Computed values

Calculations on NaAu₃ZrTe₄ in #111 (-3.6% biaxial (100) strain at constant perpendicular cell length) with r2SCAN+SOC yield an electron band mass of 0.63 m_e.

With GGA-PBEsol, we obtain for Ga₄Al₃P₆As in #160 ((10-10)-plane biaxial strain: -1%) an electron band mass of 0.36 m_e.

Calculations on stannite CZGSe (uniaxial strain ε = +1% along [110]) with PET-OMAD-S (machine-learned potential) yield a strain-induced change in total energy of 0.464 meV atom⁻¹ and a uniaxial stress σ (positive in tension) of 0.707 GPa.

With GW (G0W0@r2SCAN), we obtain for Mg₅STe₄ in #44 a computed smallest valence-to-conduction band gap at the same k-point of 3.630 eV.